DFT results

We ran r²SCAN+rVV10 on the reaction O-AlBr2* + NH3 → O-AlBr(NH2)* + HBr (co-reactant's ligand exchange; following O-H* + AlBr3 → O-AlBr2* + HBr; the grafted Al is bonded to one O and one OH of the surface) on low-cristobalite SiO2(101) carrying 4.9 single (Q³) SiOH groups per 100 Å² (computational cell spanning 1.63 nm^2) and found that its slab HOMO energy vs. vacuum before reaction is -7.83 eV and its slab ε_LUMO referenced to the vacuum level (before reaction) is -1.95 eV.
When the etch step (*Ge)(*GeH)2GeF + HCl(g) → (*GeH)2GeClF + *GeH (HCl breaking the Ge-Ge back bond) on (110)-oriented germanium in which every top surface atom carries one H atom (lateral cell size: 1.36 nm²) is calculated with r²SCAN+rVV10 (remark: its k-points omit Γ, so the gap may be too wide), the slab HOMO energy vs. vacuum before the reaction step is -5.18 eV and the position of the slab's lowest empty level prior to reaction, with the vacuum level set to zero is -3.05 eV.
We ran r²SCAN+rVV10 on the reaction O-H* + (O)2Zr(NMe2)2* → (O)3Zr(NMe2)* + HNMe2 (later ligand exchange; following O-H* + Zr(NMe2)4 → O-Zr(NMe2)3* + HNMe2 and then O-H* + O-Zr(NMe2)3* → (O)2Zr(NMe2)2* + HNMe2; the grafted Zr is bonded to two O and one OH of the surface) on hydroxylated Al2O3(0001) of the α phase, with 15.3 bridging OH groups per nm² (computational cell spanning 1.37 nm^2) and found that its slab HOMO energy vs. vacuum before reaction is -4.35 eV, its slab ε_LUMO referenced to the vacuum level (before reaction) is -0.90 eV and its transition-state shift in the cell's outward dipole with respect to the surface before the reaction step is 0.13 e Å.
When the reaction I* + H* → HI(g) (recombinative desorption) at two bonded surface atoms (Si-I and Ge-H) on silicon (110) passivated with hydrogen except at the sites involved (computational cell spanning 1.25 nm^2) is calculated with r²SCAN+rVV10 (remark: its k-points omit Γ, so the gap may be too wide), the slab HOMO energy vs. vacuum before reaction is -5.45 eV, the slab ε_LUMO referenced to the vacuum level (before reaction) is -3.39 eV, the vacuum-aligned highest occupied eigenvalue of the slab in the final state without any gas-phase product is -5.25 eV and the lowest unoccupied orbital energy of the slab on the vacuum scale after the step, once any gaseous product has left is -4.13 eV.